Calculated properties

1. CdZnSSe (P3m1), (11-20) surface, 8.2 Å film: PW91 CBM depth below vacuum 4.2 eV
2. Ga2Al2P3As (Cm), (010) surface, 5.9 Å film: PBE CBM depth below vacuum 5.0 eV
3. ZrSeS2, Zr-site Hf (Hf_Zr) (next to 4 S and 4 Se) in a sheet, on 1 of 8 sublattice sites: r2SCAN (remark: doubtful) CBM depth below vacuum 4.7 eV
4. ZrSSe (P3m1, trigonal), isolated sheet, 5 layers thick: HSE06@PBE (remark: doubtful) CBM depth below vacuum 4.9 eV
5. β-silicon nitride (0001) surface, 7.3-Å-thick slab: HSE06@PBE CBM depth below vacuum 3.4 eV; vs observed: Si3N4 (amorphous): electron affinity = 2.1 eV
6. WMoO4 (Cm, monoclinic), isolated sheet, layer number N = 1: LDA CBM depth below vacuum 5.8 eV
7. Cr3AlO4Cl4, neutral Cr vacancy (6-fold site) in a sheet, 24-atom cell: r2SCAN (remark: doubtful) CBM depth below vacuum 6.7 eV
8. Al2CTe (11-20) surface (R3m, rhombohedral), 9.1-Å-thick slab: HSEsol CBM depth below vacuum 3.8 eV
9. Si (silicon), (110) surface plane, H-capped slab of thickness 17.4 Å: LDA CBM depth below vacuum 3.8 eV
10. CdHgTe2, (11-20)-oriented film, slab thickness ca. 9 Å, Miller indices {110} referred to the underlying cubic lattice: BLYP CBM depth below vacuum 3.8 eV
11. Ga5P4As (100) surface (Imm2, orthorhombic), 5.9-Å-thick slab: HSE06@PBE CBM depth below vacuum 4.7 eV
12. Ge4Te3Se, isolated sheet: HSE06 CBM depth below vacuum 3.3 eV
13. Ga2NP (11-20) surface (R3m, rhombohedral), 5.3-Å-thick slab: PBEsol CBM depth below vacuum 4.6 eV
14. PbFI, sheet, under +1.5% of biaxial strain in its plane: PW91 CBM depth below vacuum 4.4 eV
15. Al4In2TeSe3S2, isolated sheet: PBEsol (remark: doubtful) CBM depth below vacuum 4.0 eV
16. alpha′-gallium(III) sulfide (010) surface (Cc, monoclinic), 9.6-Å-thick slab: LDA CBM depth below vacuum 4.4 eV